Computed values

Within r2SCAN, ZrPt in Cmcm is found to have a width of the photon-energy range with hyperbolic dispersion of 0.00 eV and an average imaginary part of the interband relative permittivity (800–2500 nm) of 41. Within r2SCAN+rVV10, BaNiIn in P21/m is found to have a width of the photon-energy range with hyperbolic dispersion of 0.00 eV and an average imaginary part of the interband relative permittivity (800–2500 nm) of 28. Within r2SCAN, Y$_3$Zn$_4$Al$_2$ in C2/m is found to have a width of the photon-energy range with hyperbolic dispersion of 0.00 eV and an average imaginary part of the interband relative permittivity (800–2500 nm) of 29. Within r2SCAN, MgPdIn5 in P4/mmm is found to have a width of the photon-energy range with hyperbolic dispersion of 0.00 eV and an average imaginary part of the interband relative permittivity (800–2500 nm) of 68.